## reaction 56/9 Al3Sc(s) + Sc(Me-amd)Cp2(g) → 14/3 Al4C3(s) + 47/9 ScH2(s) + 2 ScN(s) + 77/18 H2(g), Me-amd: N,N'-dimethylacetamidinate
r2SCAN+rVV10//rev-vdW-DF2 results
remark: this method missed its lab check, putting depositions too far uphill
electronic energy change of the reaction, ΔE: -12.40 eV
reaction Gibbs energy at 200 °C with all gaseous species at partial pressures of 1 bar: -14.85 eV
reaction Gibbs energy at 300 °C with all gaseous species at partial pressures of 1 bar: -14.89 eV
reaction Gibbs energy at 400 °C with all gaseous species at partial pressures of 1 bar: -14.95 eV

## bare anatase TiO2(001), etch step CH3F(g) → CH3 (on 1 O) + F (on 1 Ti) (CH3F breaking its C-F bond), 1.28 nm² cell
r2SCAN+rVV10 results
remark: not checked against measurements; a higher saddle may lie on the way; the saddle covers only a later part of the step
activation energy E_a, referenced to the adsorbed state: 1.24 eV
saddle-point energy relative to the separated reactants: 0.53 eV

## a-Al₂O₃/a-In₃GaZn₂O₈ stack, Zn atom (bonded to 3 O at 1.88 to 2.21 Å and 1 N at 1.98 Å; bonded to the added N; 0.2 Å into the amorphous In3GaZn2O8 from the interface) at an O vacancy with added NH (charge 0; 1.1 Å into the amorphous In3GaZn2O8 from the interface) in a stack
PBEsol ΔSCF on HSE06 geometries results
remark: atoms' shifts narrowly missed their lab check; one small model of the interface
Zn 2p CLS vs. the same atom with the defect absent: -0.29 eV
initial-state component of the Zn 2p CLS vs. the same atom in the defect-free cell: -0.20 eV
core-hole screening contribution to the Zn 2p shift with respect to the same atom in the absence of the defect: -0.09 eV

## neutral complex [Sr(C₃H₂O₄)(H₂O)₆] in water, square antiprismatic, singlet, ligand bound by 2 carboxyl O; ligand, in any protonation state: malonate
B3LYP-D4/C-PCM with no outer waters results
highest harmonic frequency: 3851 1/cm

## encounter complex of ScCl₃ and (CH₃)₂NNH₂ in the gas-phase protolysis yielding Sc(CH₃N(CH₃)NH)Cl₂ and HCl, spin singlet
r2SCAN-D4//ωB97X-D3(BJ) results
remark: not checked against measurements
enthalpy at 298 K with respect to the infinitely separated reactants: -178.6 kJ/mol

## NiAl (Pm3̄m, cubic)
r2SCAN results
average Bader atomic charge, Ni: -1.88 e
average Bader atomic charge, Al: 1.88 e

## gaseous Y(EtCp), name: (ethylcyclopentadienyl)yttrium
ωB97M-V//ωB97X-D3(BJ) results
remark: a ground state's spin is unsure
Y 5s weight in the hole orbital created by vertical ionization: 84 %
Y 4d weight in the hole orbital created by vertical ionization: 8 %
vacated-MO fraction outside the free atoms' occupied AO shells (vertical ionization): 6 %
r_rms of the orbital vacated on vertical ionisation: 2.2 Å

## α-cristobalite SiO₂(101) surface with 4.9 single silanol groups per nm², band of the bend of CH bonded to two C and Ru (mixed with the C-C stretch of CH bonded to two C and Ru; the 4th highest in wavenumber of 5 such; 2 modes per cell) at the reacting site after the step O-H* + RuCp2 → O-Ru(C5H5)* + CpH, simulation cell of 1.6 nm²
rev-vdW-DF2 results
remark: such values missed their lab check in r2SCAN+rVV10; the product may have lower forms
intensity-weighted average harmonic wavenumber: 964 1/cm